Calculated properties

When HfTiNbPt (P4mm) is calculated with DFT-r2SCAN, the reflectivity at 450 nm is 51 %, the reflectivity at 550 nm is 61 %, the reflectivity at 633 nm is 64 % and the reflectivity at 650 nm is 64 %.
When Pd₂Pt₅Cu (I4/mmm, tetragonal) is calculated with DFT-r2SCAN, the reflectivity at 450 nm is 69 %, the reflectivity at 550 nm is 74 %, the reflectivity at 633 nm is 76 % and the reflectivity at 650 nm is 76 %.
We ran DFT-r2SCAN on Mg₂NbIr₃ (Cmmm, orthorhombic) and found that its reflectivity at 450 nm is 51 %, its reflectivity at 550 nm is 49 %, its reflectivity at 633 nm is 50 % and its reflectivity at 650 nm is 50 %.
We ran DFT-r2SCAN on Sc₄MgRhIr₂ (R-3m, rhombohedral) and found that its reflectivity at 450 nm is 34 %, its reflectivity at 550 nm is 47 %, its reflectivity at 633 nm is 58 % and its reflectivity at 650 nm is 58 %.
We ran DFT-r2SCAN on Ca₃AuGa₂ (Cmmm, orthorhombic) and found that its reflectivity at 450 nm is 49 %, its reflectivity at 550 nm is 64 %, its reflectivity at 633 nm is 68 % and its reflectivity at 650 nm is 69 %.
We ran DFT-r2SCAN on MgPd3 (I4/mmm) and found that its reflectivity at 450 nm is 58 %, its reflectivity at 550 nm is 59 %, its reflectivity at 633 nm is 57 % and its reflectivity at 650 nm is 56 %.
We ran DFT-r2SCAN on Sr2NiP2 (C2/m) and found that its reflectivity at 450 nm is 34 %, its reflectivity at 550 nm is 35 %, its reflectivity at 633 nm is 35 % and its reflectivity at 650 nm is 35 %.
When BaIr₂GaSi (P4/nmm, tetragonal) is calculated with DFT-r2SCAN, the reflectivity at 450 nm is 50 %, the reflectivity at 550 nm is 49 %, the reflectivity at 633 nm is 50 % and the reflectivity at 650 nm is 51 %.
When AuAs₃ (Pmm2, orthorhombic) is calculated with DFT-r2SCAN, the reflectivity at 450 nm is 70 %, the reflectivity at 550 nm is 67 %, the reflectivity at 633 nm is 63 % and the reflectivity at 650 nm is 63 %.
When NiCuSn₂ (P2₁/m, monoclinic) is calculated with DFT-r2SCAN, the reflectivity at 450 nm is 61 %, the reflectivity at 550 nm is 63 %, the reflectivity at 633 nm is 64 % and the reflectivity at 650 nm is 65 %.
When La₃Pd₄Si₂ (C2/m, monoclinic) is calculated with DFT-r2SCAN, the reflectivity at 450 nm is 42 %, the reflectivity at 550 nm is 45 %, the reflectivity at 633 nm is 50 % and the reflectivity at 650 nm is 50 %.
We ran DFT-r2SCAN on MgTiAg₂ (Fm-3m, cubic) and found that its reflectivity at 450 nm is 44 %, its reflectivity at 550 nm is 53 %, its reflectivity at 633 nm is 55 % and its reflectivity at 650 nm is 55 %.
We ran DFT-r2SCAN on CaGaSn (P63/mmc) and found that its reflectivity at 450 nm is 58 %, its reflectivity at 550 nm is 58 %, its reflectivity at 633 nm is 58 % and its reflectivity at 650 nm is 59 %.
When PdAg₂S (Cmcm, orthorhombic) is calculated with DFT-r2SCAN, the reflectivity at 450 nm is 40 %, the reflectivity at 550 nm is 39 %, the reflectivity at 633 nm is 37 % and the reflectivity at 650 nm is 37 %.
We ran DFT-r2SCAN on Sc₄Ir₂CuZn (R-3m, rhombohedral) and found that its reflectivity at 450 nm is 36 %, its reflectivity at 550 nm is 35 %, its reflectivity at 633 nm is 43 % and its reflectivity at 650 nm is 44 %.
When Pt₃AuAs₈ (R-3, rhombohedral) is calculated with DFT-r2SCAN, the reflectivity at 450 nm is 53 %, the reflectivity at 550 nm is 53 %, the reflectivity at 633 nm is 52 % and the reflectivity at 650 nm is 52 %.